r²SCAN run on Mn2Fe3Ge (space group I41/amd) finished: K0 = 136 GPa
r²SCAN run on La2ScRh4Ge3 (space group P-4m2) finished: K0 = 130 GPa